First-principles data

Within GAM, monoclinic Hf1 Se2 Te4 Zr2 (Cm) (remark: doubtful: it includes the strain energy of another functional's geometry) is found to have a formation energy of -0.5 eV per atom.
MnCo2Al (Fm-3m) was studied in PBEsol+DMFT, where its largest lasting moment of a d shell in the paramagnet equals 3.192 μB and its largest instantaneous moment of a d shell equals 3.425 μB.
tetragonal Ag2 Al1 Y3 (P4/mmm) was studied in r2SCAN+rVV10, where its volume equals 23 Å³ per atom.
A (001) slab of monoclinic K1 O3 Ta1 (C2/c) (10.5 Å film) was studied in HISS, where its ionization energy equals 7.8 eV.